Calculated properties

Crystal; Symmetry; Case; Method; Remark; Result
gaseous Ta(NtBu)(NEtMe)2⁻; -; singlet, anion of: (tert-butylimido)bis(ethylmethylamido)tantalum; ωB97X-D3(BJ); -; "length of the shortest bond between central Ta and ligand N 1.794 Å; longest Ta(center)–N(ligand) distance 2.038 Å; smallest N–Ta–N bond angle 114 deg; widest angle at tantalum between two Ta–N bonds 128 deg"
TaN; P-6m2; WC-type structure, in hydrostatic tension; r2SCAN; past the first instability in r2SCAN; "smallest tantalum–nitrogen separation at maximum stress between atoms that were neighbours at zero strain 2.58 Å; max. Ta-N interatomic distance at max. stress (zero-strain neighbor list) 2.58 Å"